DFT results

gas-phase dissociation SeH(NHMe) → Se(NHMe) + H
functional: ωB97M-V//ωB97X-D3(BJ)
remark: not checked against measurements
bond dissociation energy at 0 K: 2.74 eV